Calculated properties

When O3 on bare tetragonal rutile SnO2(110) (adsorbed without dissociation, 0.78/nm²) is calculated with r2SCAN+rVV10, the shortest bond from adsorbate O to surface Sn is 2.07 Å, the shortest adsorbate O–surface O bond length is 1.71 Å and the maximum change in O–O bond length upon adsorption is 0.188 Å.